- intermetallic Pd₅Au (P4/mmm, #123): MS0 density of electronic states g(E) within roughly 0.2 eV on either side of the Fermi level 1.461 states/eV per atom
- intermetallic W₄Mo₃ (R3̄m, #166), +2.4% biaxial strain in the (0001) plane: HSE06 density of electronic states g(E) within roughly 0.2 eV on either side of the Fermi level 0.382 states/eV per atom, energy relative to the unstrained structure 30.09 meV atom⁻¹, mean in-plane normal stress in the tension-positive convention 12.24 GPa
- intermetallic Sr₃Tl (P4/mmm, #123): r2SCAN (remark: doubtful) density of electronic states g(E) within roughly 0.2 eV on either side of the Fermi level 0.886 states/eV per atom, ν (Hill average) 0.228, polycrystalline transverse sound velocity 1.655 km/s, θ_D from elastic constants 153.5 K
- Co4Zn3Sn (I4/mmm), on the lattice of Rh4Zn3Sn: r2SCAN+rVV10 density of electronic states g(E) within roughly 0.2 eV on either side of the Fermi level 0.605 states/eV per atom
- intermetallic TiPd₂Co (P4/mmm, #123), on the lattice of HfPd2Co: MS2 (remark: doubtful) density of electronic states g(E) within roughly 0.2 eV on either side of the Fermi level 0.407 states/eV per atom, Fermi-surface average of v_F 2.856 10⁵ m/s, spin polarisation of the electronic states near the Fermi level -83.83 %, maximum site-projected spin moment 1.587 μB
- intermetallic Ba₄Mg₃Li (P4/mmm, #123): HSE06 density of electronic states g(E) within roughly 0.2 eV on either side of the Fermi level 0.911 states/eV per atom, VRH shear modulus G 10.44 GPa, Young's modulus (Voigt–Reuss–Hill average) 25.20 GPa, elastic stiffness coefficient c11 23.52 GPa, elastic stiffness coefficient c12 11.45 GPa, elastic stiffness coefficient c13 8.50 GPa
- intermetallic PdNi₄Ag (F4̄3m, #216), on the lattice of PdCu4Ag: r2SCAN (remark: doubtful) density of electronic states g(E) within roughly 0.2 eV on either side of the Fermi level 1.041 states/eV per atom, spin polarisation of the electronic states near the Fermi level -68.66 %, maximum site-projected spin moment 0.660 μB
- Ge₂Ga₂Te₅ (P3̄m1, #164): rev-vdW-DF2 density of electronic states g(E) within roughly 0.2 eV on either side of the Fermi level 0.374 states/eV per atom
- hafnium cobalt nickel silicide HfCo₂NiSi₅ (P3m1, #156), +1.6% uniaxial strain along [0001], other dimensions held: PBEsol density of electronic states g(E) within roughly 0.2 eV on either side of the Fermi level 0.391 states/eV per atom, energy relative to the unstrained structure 2.480 meV atom⁻¹, uniaxial stress σ (positive in tension) 3.902 GPa
- intermetallic W₃Pt₂Ni (P4/mmm, #123): r2SCAN+rVV10 density of electronic states g(E) within roughly 0.2 eV on either side of the Fermi level 0.653 states/eV per atom
- intermetallic ScZn₅ (P6/mmm, #191): AM05 density of electronic states g(E) within roughly 0.2 eV on either side of the Fermi level 0.362 states/eV per atom
- intermetallic NbMo₈ (I4/mmm, #139): r2SCAN density of electronic states g(E) within roughly 0.2 eV on either side of the Fermi level 0.527 states/eV per atom
- intermetallic RuSn₂ (I4/mcm, #140), -0.8% uniaxial strain along [100]: rSCAN density of electronic states g(E) within roughly 0.2 eV on either side of the Fermi level 0.586 states/eV per atom
- cubic trivanadium silicide: optB86b-vdW density of electronic states g(E) within roughly 0.2 eV on either side of the Fermi level 1.565 states/eV per atom
- rammelsbergite (NiAs2) (Pnnm), +1.5% biaxial strain in the (001) plane: r2SCAN density of electronic states g(E) within roughly 0.2 eV on either side of the Fermi level 0.386 states/eV per atom, energy relative to the unstrained structure 4.186 meV atom⁻¹, mean in-plane normal stress in the tension-positive convention 2.893 GPa
- Hf4InGa (Cmmm), -1.2% uniaxial strain along [010]: rSCAN density of electronic states g(E) within roughly 0.2 eV on either side of the Fermi level 0.375 states/eV per atom